Computed values

BaSnBi2, (001) film, thickness t ≈ 9 Å (ordered-cell indices), As substitution at the outermost Bi sites
functional: rev-vdW-DF2
remark: doubtful: the cells may differ in a second way, such as a distortion that only some of them made, so their differences needn't come from the stated change
work function: 3.93 eV

Mg2LaZn2Sn2 in R-3m, (11-20) surface, 4.7 Å film
functional: PBEsol
work function: 3.78 eV

Pd2B(110) in Pnnm, 10.4 Å thick film
functional: MGGAC
work function: 4.38 eV

AuBi(110) in Fm-3m, 6.2 Å thick film
functional: HSE06
remark: doubtful: the k-mesh, or the interpolation on it, may be too coarse
work function: 4.37 eV